compound  case  functional  result
the product complex of the gas-phase ligand exchange SiHCl3 + AlI3 → SiCl3I + AlHI2  singlet  ωB97X-D3(BJ)  Si–H distance (bond broken in the reaction) 1.77 Å; MBO of the Si–H bond that breaks in the reaction 0.39; Al–I distance (bond broken in the reaction) 2.61 Å; MBO of the Al–I bond that breaks in the reaction 0.66; Si–I separation for the bond created by the reaction 2.53 Å; Si-I MBO (bond formed on reaction) 0.90
gaseous SiHF2  name: difluorosilyl radical  ωB97X-D3(BJ)  interatomic distance d(Si-H) 1.491 Å; distance between the central Si atom and a coordinating F atom 1.598 Å; θ_F-Si-F 107 deg; ∠F–Si–H 108 deg
transition state in the aqueous oxidation of the Si-H bond of SiH3-H by H2O2  3 further explicit waters, etchant at 1 mol/L, one-step oxidation; at this point: Si-O forms, H-O forms, Si-H breaks and O-O breaks  B3LYP-D4/C-PCM  Si–H_LG distance (LG: leaving group) 1.559 Å; imaginary-mode frequency νi (magnitude) 663 cm^-1; Si···O distance for the bond being formed 1.853 Å; angle between the incoming and leaving groups at the reaction center 62 deg
first transition state in the aqueous cleavage of the Si-H bond of Si(SiH3)2(OH)-H (a cluster model of silicon) by HF2⁻  3 further explicit waters, etchant at 1 mol/L, associative path; at this point: Si-F forms  B3LYP-D4/C-PCM  Si–H_LG distance (LG: leaving group) 1.522 Å; imaginary-mode frequency νi (magnitude) 85 cm^-1; Si···F distance for the bond being formed 2.167 Å; angle between the incoming and leaving groups at the reaction center 178 deg